Calculated properties

| crystal | space group | case | functional | remark | calculated band gap [eV] |
|---|---|---|---|---|---|
| Zr2AuZn | Cmmm | - | rev-vdW-DF2 | - | 0.00 |
| Pb₂CaS₃ | P3̄m1, trigonal | - | DFT (LDA) | - | 0.87 |
| BaAg2TiF8 | P2/m | - | hybrid DFT (HSE06) | - | 3.74 |
| half-Heusler TiPtGe | F-43m | +1.6% biaxial strain in the (001) plane | GW (G0W0 from PBE) | - | 1.16 |
| BaAuSn | Imm2, orthorhombic | - | LDA (VWN) | - | 0.00 |
| HfTa4Mo | P-1 | - | DFT (PBEsol) | - | 0.00 |
| Pd5InP | P4/mmm | on the lattice of Ni5InP | hybrid DFT (HSE06) | - | 0.00 |
| In₂Ga₂Se₃Te | Cm, monoclinic | - | rVV10 | doubtful: the gap is so narrow that the bands may be crossed or inverted | 0.09 |
| Pb₄CdS₃Se₂ | I4mm, tetragonal | under biaxial strain of +0.75% in the (110) plane | hybrid DFT (HSE06) | - | 0.81 |
| Ti2WRh | P4/mmm | - | DFT (r2SCAN) | - | 0.00 |
| BaCa₂Zn₃O₃S₃ | R3, rhombohedral | - | LC-ωPBE | - | 8.88 |
| TiZr₂Si₂ | P4/mbm, tetragonal | - | WC | - | 0.00 |
| K2ThBr6 | P-31m | +1% uniaxial strain along [11-20] | rVV10 | - | 3.78 |
| Ca4TeSeF4 | Cmmm | +2% biaxial strain in the (001) plane | DFT (PBEsol) | - | 2.05 |
| Sr₂ScTaO₆ | P4/mmm, tetragonal | cell parameters taken from Ba₂ScTaO₆ | hybrid DFT (HSE06) | - | 4.53 |
| ScAuGe | F4̄3m, cubic | cell parameters taken from ScAuSn | hybrid DFT (HSE06) | - | 0.37 |